Simulation summary

## interstitial O near the monoclinic HfO₂(001)/amorphous SiO₂ interface, in a-SiO₂, 5.2 Å from interface 2, nearest neighbours 1 O + 2 Si (q = +1) and 2 Si (q = -2)
HISS results
remark: one site in one model; shallow levels aren't counted; the defect moves or rebonds away from this site
stable charge with the Fermi level at the VBM of monoclinic HfO2: 1 e
stable charge with the Fermi level at the CBM of monoclinic HfO2: -2 e